Calculated properties

## Zr2CN in Imma
DFT-LDA results
density of states within about 0.4 eV of the Fermi level: 0.256 states/eV per atom

## TiTa₂WAl₈ intermetallic in Imm2
GGA-PBE results
density of states within about 0.4 eV of the Fermi level: 0.511 states/eV per atom

## La2ScIn9 in P-3m1, +3% biaxial strain in the (0001) plane
GGA-PBE results
density of states within about 0.4 eV of the Fermi level: 0.518 states/eV per atom

## zirconium aluminum carbide Zr₄Al₃C₆ in P6₃/mmc
MS2 results
density of states within about 0.4 eV of the Fermi level: 0.088 states/eV per atom